Simulation summary

Within r²SCAN+rVV10, the reaction [C4H9S]* + MoCl5 → Cl* + [C4H9S]MoCl4 at a full inhibitor layer of butanethiol (bound by BuSH + OH* → C4H9S* + H2O; 3.0 per nm²), less one molecule per cell, on hydroxylated monoclinic ZrO2(-111) facet bearing 4.5 bridging OH groups per square nanometer (1.33 nm² surface unit cell) (remark: not checked against measurements; in the adsorbed product the ligand only bridges to the surface) is found to have a reaction energy (from the separated reactants to the adsorbed products) of -2.18 eV.